First-principles data

orthorhombic Sn2(PO4)Cl in Ama2
functional: r²SCAN+rVV10
decomposition energy per O2 released: 6.58 eV per molecule
weight fraction released as O2 in the first step: 17.4 %